Calculated properties

- IrAgCu6 (#123), neutral Cu vacancy (V(Cu)) (next to 4 Ag and 8 Cu), supercell of 32 atoms: HSE06 hybrid DFT density of states within about 0.4 eV of the Fermi energy 0.326 states/eV per atom
- Mg3ZnAl3 (#176), Ga-on-Al substitution (Ga(Al)), on 1 of 12 sublattice sites: r2SCAN+SOC (remark: doubtful: it includes the strain energy of another functional's geometry) substitution energy -0.12 eV
- FeAlGe (#129), (001) face, 5.5 Å slab: DFT (PBEsol) theoretical electronic band gap 0.00 eV
- Ba2Sr2SnS5 (#8): DFT-LDA (remark: doubtful) 589 nm reflectivity 16.77 %, optical constant k at λ = 589 nm 0.018
- FeMn2S4 (#8), neutral S vacancy (V(S)) (site 3 of 3), supercell of 28 atoms: HISS total spin magnetic moment of the cell 5.139 μB, largest on-site spin moment 4.308 μB
- LaNi9In2 (#127), (100) face, 8.2 Å slab: SevenNet-0 (machine-learned potential) surface energy σ 1.48 J/m²
- Pd2SiGeSe6 (#8): DFT-LDA (remark: doubtful: it includes the strain energy of another functional's geometry) enthalpy of mixing ΔH_mix from the C2/m end members PdGeSe3 and PdSiSe3 1.001 meV atom⁻¹
- V7Pd (#139), neutral vanadium vacancy (Vac(V)) (next to 2 Pd and 12 V), 32-atom host supercell, V-rich regime: DFT (PBEsol) ΔE_f 2.87 eV
- BaIn2Ir4Sn4 (#121), (001) face, 9.6 Å slab: DFT-LDA work function Φ 4.36 eV
- Ba2LaFeO6 (Fm-3m), neutral Ba vacancy, 30-atom cell: DD-RSH-CAM (remark: not the ground state) theoretical energy gap between occupied and unoccupied states 1.021 eV, total spin magnetic moment of the cell 11 μB, largest on-site spin moment 3.587 μB
- Hf2TiRh2NiAl3 (#38), neutral Al vacancy (V(Al)) (4-fold site), supercell of 27 atoms: mBEEF density of states within about 0.4 eV of the Fermi energy 0.531 states/eV per atom
- LaUAs2 (#123): DFT (PBEsol) C12 104.4 GPa, C13 11.51 GPa, C33 229.0 GPa, C44 27.41 GPa, largest on-site spin moment 2.110 μB, Poisson's ratio (Voigt–Reuss–Hill average) 0.280